Calculated properties

optB88-vdW//rev-vdW-DF2 gives the reaction Al(iPr-amd)I2* → AlI2* + iPr-amd* on Al/Cu-terminated θ-CuAl2(101) (iPr-amd: N,N'-diisopropylacetamidinate) (remark: the same calculation in rev-vdW-DF2 missed its lab check) a forward barrier E$_{a}$,fwd, referenced to the adsorbed reactant of 0.30 eV and an E$_{a}$,app (from the gas-phase reactant) of -1.16 eV. binary-encounter-Bethe (BEB) theory on G0W0 levels//ωB97X-D3(BJ) predicts that gaseous AsHBr2 (name: dibromoarsine) (remark: not checked against measurements) has an E(σ$_{max}$) for electron-impact ionization of 58 eV. PBEsol ΔSCF on r²SCAN+rVV10 geometries gives an O atom (bonded to H and O, and to Al of the surface) of intact adsorbed H2O2 on F-terminated amorphous Al$_{2}$O$_{3}$ (7.2 F nm⁻²) (surface coverage 0.90 nm⁻²) (remark: not checked against measurements; one small patch, and a learned potential made the glass; the surface is metastable, as it has a lower form; a bond of the surface opens; less sure, as electrons probably drifted into a level that the hole pulls down) an O 1s core-level shift (CLS) referenced to the O with H and O as bonded neighbors in isolated gas-phase H$_{2}$O$_{2}$ of 1.34 eV. r²SCAN+rVV10 gives α-In$_{2}$Se$_{3}$-type monolayer In$_{2}$Se$_{2}$Te (Se-In-Se-In-Te, bottom to top) (coherent reversal at constant lattice from tetrahedral-bottom, octahedral-top, s = all-atom path length, polar form with tetrahedral site at bottom) (remark: not checked against measurements; rough, as the gap is nearly or fully closed) a middle anion height relative to the mean metal height, up positive, at s = 0.38 Å of 0.43 Å, a middle anion height relative to the mean metal height, up positive, at s = 0.77 Å of 0.39 Å, a middle anion height relative to the mean metal height, up positive, at s = 1.16 Å of 0.33 Å, a middle anion height relative to the mean metal height, up positive, at s = 1.54 Å of 0.26 Å, a middle anion height relative to the mean metal height, up positive, at s = 1.93 Å of 0.17 Å and a middle anion height relative to the mean metal height, up positive, at s = 2.34 Å of 0.07 Å. PBEsol on HSE06 geometries gives an O vacancy with added H (charge +1; 0.9 Å into the amorphous SiO2 from the interface at the Ga face (0001) of GaN; nearest its centre are H at 0.0 Å, Si at 1.6 Å and Ga at 1.9 Å) in a stack of SiO$_{2}$/GaN (polar faces) (remark: atoms' shifts narrowly missed their lab check; one small model of the interface) a defect-induced initial-state ΔE$_{B}$(Si 2p) for one atom at a distance of 3.4 Å from the defect center of 0.47 eV, a defect-induced initial-state ΔE$_{B}$(O 1s) for one atom at a distance of 3.5 Å from the defect center of 0.49 eV, a defect-induced initial-state ΔE$_{B}$(N 1s) for one atom at a distance of 3.7 Å from the defect center of 0.60 eV and a defect-induced initial-state ΔE$_{B}$(O 1s) for one atom at a distance of 3.8 Å from the defect center of 0.31 eV. RPBE on r²SCAN geometries gives the recoil ejection of Ti from the surface of initially bare TiN(100), then modified (N replaced by 2 O: 5.6 per nm²) (kick along the outward normal to the Ti atom, which has 1 Ti-N and 4 Ti-O bonds to the surface and is outermost, 0.71 nm² cell at 0 K) (remark: not checked against measurements; the free atom's calculated spin isn't the real one's) a neutral Ti removal energy at frozen geometry of 14.07 eV. r²SCAN+rVV10 predicts that the reaction Mg-O + H2 → Mg-H + H-O of one molecule with one Mg-O bond in MgSiO$_{3}$ (amorphous) (for one 1.91 Å bond chosen for a low-energy transition state, attacked Mg bonded to 5 O, leaving O bonded to 1 Si and 2 Mg at 88° and 170° to that bond) (remark: a learned potential made the glass; other bonds change too; the attacked bond doesn't fully break) has a ΔE$_{ZPE}$ for the reaction (starting from the free gas and the empty glass) of 0.18 eV. ωB97M-V//ωB97X-D3(BJ) predicts that the gas-phase dissociation Ni(OH)(dmamp) → Ni(OH) + dmamp (dmamp: 1-dimethylamino-2-methyl-2-propoxo) (remark: not checked against measurements; the double hybrid and the other functionals disagree) has a BDE at 0 K of 4.44 eV. hybrid DFT (HSE06) predicts that a Si dangling bond (backed by two C and one N) with an added S near the nitrided SiO$_{2}$/4H-SiC(11$\bar{2}$0) interface (distance 0.7 Å from interface 2 into 4H-SiC) (remark: one site in one model; this method missed its lab check) has an isotropic S-33 hyperfine coupling constant of the atom with the largest spin density, charge state 0 of 17.1 MHz. DD-r²SCAN gives a hafnium substitutional on gallium in zinc-blende gallium phosphide (space group F$\bar{4}$3m, No. 216) (global-minimum configuration found for each charge state) (remark: not checked against measurements) a trap level E$_{t}$ − E$_{v}$ (0/−) of 2.09 eV, a ∂(ε(0/-1) − E$_{VBM}$)/∂P of -5 meV/GPa and a ∂(E$_{CBM}$ − ε(0/-1))/∂P of -13 meV/GPa. harmonic transition-state theory on RPBE//rev-vdW-DF2 gives the reaction Al(CH3)2(Cp)* → Al(CH3)(Cp)* + CH3* on Al-terminated NiAl(100) (remark: an adsorbate's ring lies on the surface, and has nearly left its metal) a log10 k$_{fwd}$ (s⁻¹) at 200 °C of 8.2, a log10 k$_{fwd}$ (s⁻¹) at 300 °C of 9.1, a log10 k$_{fwd}$ (s⁻¹) at 400 °C of 9.7 and a log10 of the reverse rate coefficient in s⁻¹ per surface site at 300 °C, for unit coverages of the reacting species of 3.8. rev-vdW-DF2 on r²SCAN+rVV10 geometries predicts that the reaction Nb-O + CH3OH → Nb-OCH3 + H-O of one molecule with one Nb-O bond in Nb$_{2}$O$_{5}$ (amorphous) (lowest of all such bonds tested) (remark: barely checked against measurements; a learned potential made the glass; probably about 0.2 eV too low, to judge by coupled cluster on molecules; the search is unsure in glasses with a metal; the attacked bond doesn't fully break) has an energy of the activated complex relative to the free gas and the bare glass of -0.28 eV.